Mg3Sc2SiO8 (space group Cm), Cu substituting for Mg (site 1 of 3), 1 in 6 | HSE06 | ΔE_sub 4.52 eV
(0 0 1) Pd2Au4In3 surface (space group C2/c), 10.2 Å thick layer | GGA-PBEsol | WF 4.69 eV
Mg4Ni3Cu (space group C2/m) | HSE06 | calculated band gap E_g 0.00 eV
In4Ga2AsSb5 (space group P3m1), neutral Sb antisite on the In site (site 1 of 4), calculated in a cell of 36 atoms | r²SCAN (remark: doubtful) | total magnetization of the cell 0.222 μB | largest on-site spin moment 0.051 μB